DFT results

## ordered Cd$_{0.2}$Zn$_{0.8}$S$_{0.6}$Se$_{0.4}$ (space group #119)
r2SCAN meta-GGA results
electron band mass: 0.16 m₀